Q: What does r²SCAN give for LiThRuSn (space group F-43m, no. 216)?
A: The ΔH_f is -0.44 eV atom⁻¹.

Q: What does r²SCAN give for LuInF6 (space group R-3, no. 148)?
A: The ΔH_f is -3.56 eV atom⁻¹.

Q: What does r2SCAN+rVV10 give for Rb2KAu3Sb2 (space group R-3m)?
A: The ΔH_f is -0.49 eV atom⁻¹.

Q: What does r2SCAN+rVV10 give for LaPrCl6 (space group P-6, no. 174)?
A: The ΔH_f is -2.82 eV atom⁻¹.

Task: estimate the r2SCAN+rVV10 result for NaSrSbI2 (space group P4/nmm, no. 129).
Answer: ΔH_f -1.43 eV atom⁻¹

Q: What does r2SCAN+rVV10 give for (HF)3(NF3) (space group R3, no. 146)?
A: The ΔH_f is -1.18 eV atom⁻¹.

As measured, ZrO2 (P21/c) has a formation enthalpy of -1100.6 kJ/mol (monoclinic, 298 K).
Task: estimate the r²SCAN result for monoclinic zirconia (space group P21/c, no. 14).
Answer: ΔH_f -3.74 eV atom⁻¹

Q: What does r²SCAN give for BaCu4Sb2 (space group R-3m, no. 166)?
A: The ΔH_f is -0.30 eV atom⁻¹.

Task: estimate the r2SCAN+rVV10 result for tin(II) chloride fluoride (SnClF) (space group Pnma, no. 62).
Answer: ΔH_f -1.83 eV atom⁻¹

Task: estimate the r2SCAN+rVV10 result for SrPb2Bi2 (space group R-3m).
Answer: ΔH_f -0.44 eV atom⁻¹

Q: What does r2SCAN+rVV10 give for Sc3Hg3CN (space group P3m1, no. 156)?
A: The ΔH_f is -0.90 eV atom⁻¹.

Task: estimate the r²SCAN result for columbite-type zinc metavanadate.
Answer: ΔH_f -2.32 eV atom⁻¹

Task: estimate the r2SCAN+rVV10 result for Ba2AcN2I (space group Pc, no. 7) (non-spin-polarized).
Answer: ΔH_f -1.31 eV atom⁻¹

Task: estimate the r²SCAN result for Ti2O3S (space group C2/m, no. 12).
Answer: ΔH_f -2.84 eV atom⁻¹

Q: What does r²SCAN give for PdCdBi (space group F-43m)?
A: The ΔH_f is -0.28 eV atom⁻¹.

Q: What does r2SCAN+rVV10 give for Nb2CCl2 MXene (space group P-3m1, no. 164)?
A: The ΔH_f is -1.25 eV atom⁻¹.

Task: estimate the r²SCAN result for Na3Li4Cu18 (space group P4/mmm, no. 123).
Answer: ΔH_f 0.02 eV atom⁻¹

Task: estimate the r²SCAN result for SrPo6Te2 (space group P21).
Answer: ΔH_f -0.43 eV atom⁻¹

Task: estimate the r²SCAN result for Sc3CdO (space group Pm-3m, no. 221).
Answer: ΔH_f -1.52 eV atom⁻¹

Task: estimate the r²SCAN result for LiRuIn2 (space group F-43m, no. 216).
Answer: ΔH_f 0.11 eV atom⁻¹

In the lab, SrSe (Fm-3m) shows a formation enthalpy of -385.8 kJ/mol (298 K).
Q: What does optB86b-vdW give for rock-salt SrSe (space group Fm-3m)?
A: The ΔH_f is -2.15 eV atom⁻¹.

Task: estimate the r²SCAN result for LiBaIrH6 (space group F-43m, no. 216).
Answer: ΔH_f -0.49 eV atom⁻¹

Task: estimate the GGA-PBE result for CsRhS2 (space group R3m, no. 160).
Answer: ΔH_f -0.69 eV atom⁻¹

Task: estimate the HSE06+D3 result for NaMg2InCl6 (space group P21/m).
Answer: ΔH_f -1.85 eV atom⁻¹

Q: What does r²SCAN give for LaIn2 (space group P6/mmm, no. 191)?
A: The ΔH_f is -0.65 eV atom⁻¹.

Task: estimate the r²SCAN result for K3Pt4Au11 (space group P6/mmm).
Answer: ΔH_f -0.15 eV atom⁻¹

Q: What does r²SCAN give for Sr4NiPdCu2 (space group Pmma, no. 51)?
A: The ΔH_f is -0.20 eV atom⁻¹.

Q: What does r2SCAN+rVV10 give for Li3BaCd2P3 (space group P63/mmc, no. 194)?
A: The ΔH_f is -0.74 eV atom⁻¹.

When CuCN (phase not stated) is measured, the formation enthalpy is 96.2 kJ/mol (298 K).
Q: What does r²SCAN give for HT-copper(I) cyanide?
A: The ΔH_f is 0.35 eV atom⁻¹.

Q: What does r²SCAN give for SrAlTcO6 (space group P312, no. 149)?
A: The ΔH_f is -2.36 eV atom⁻¹.

Q: What does r²SCAN give for Hf2PdH2 (space group I4/mmm, no. 139)?
A: The ΔH_f is -0.56 eV atom⁻¹.

Q: What does r²SCAN give for NaRh2P2 (space group Amm2, no. 38)?
A: The ΔH_f is -0.75 eV atom⁻¹.